r2SCAN with HSE06 band edges run on La1 O9 V3 in P2_1/m, missing oxygen atom, 2e site (0.07, 0.25, 0.35) (remark: further charges may be stable) finished: ZPL (h⁺ capture at q = +1) = 2.49 eV, E_rel (h⁺ capture at q = +1) = 1.06 eV, average phonon energy for hole capture in charge state +1 = 65 meV, lower-bound estimate of the Huang–Rhys parameter S for hole trapping in charge state +1 = 16.5, classical barrier for nonradiative hole capture in charge state +1 = 0.48 eV, peak photon energy emitted if hole capture by the +1 charge state is radiative = 1.42 eV
r2SCAN+rVV10 run on Au1 Te3 Y4(010) surface in Cmmm, terminated by Y2AuTe over Y finished: work function Φ = 3.6 eV